Simulation summary

AuSn(10-11) on a MgI2(0001) substrate by r²SCAN+rVV10 => shortest distance across the interface 3.09 Å, interface dipole potential step ΔV 0.599 eV
NiB(010) on a Si2N2O(010) substrate by r²SCAN+rVV10 => shortest distance across the interface 1.41 Å, interface dipole potential step ΔV -0.416 eV
NbAu2(10-10) on a cubic CuI(110) substrate by r²SCAN+rVV10 => shortest distance across the interface 2.50 Å, interface dipole potential step ΔV -0.520 eV
Fe(111) on a BAs(111)B substrate, lattice match 2 by r²SCAN+rVV10 => shortest distance across the interface 1.96 Å, interface dipole potential step ΔV -1.25 eV
CoB(001) on a Zn2SnO4(101) [spinel (111)] substrate by r²SCAN+rVV10 => shortest distance across the interface 1.44 Å, interface dipole potential step ΔV 0.643 eV
Pt(111) on an AlSb(110) substrate, lattice match 2 by r²SCAN+rVV10 => shortest distance across the interface 2.34 Å, interface dipole potential step ΔV 1.60 eV
Fe(110) on a ZnF2(101) substrate, lattice match 3 by r²SCAN+rVV10 => shortest distance across the interface 1.96 Å, interface dipole potential step ΔV -0.456 eV
In(101) on an ε-GaSe(0001) substrate by r²SCAN+rVV10 => shortest distance across the interface 3.55 Å, interface dipole potential step ΔV -0.0212 eV
CuAl(11-2) on an AlSb(110) substrate by r²SCAN+rVV10 => shortest distance across the interface 2.53 Å, interface dipole potential step ΔV -0.0941 eV
YCu5(0001) on a hexagonal BN(0001) substrate by r²SCAN+rVV10 => shortest distance across the interface 2.90 Å, interface dipole potential step ΔV 1.37 eV
SeO2(100) on a trigonal SiO2(10-10) substrate by r²SCAN+rVV10 => shortest distance across the interface 1.64 Å
NiAl(110) on a BaSnO3(100) substrate, lattice match 2 by r²SCAN+rVV10 => shortest distance across the interface 1.89 Å, interface dipole potential step ΔV 0.876 eV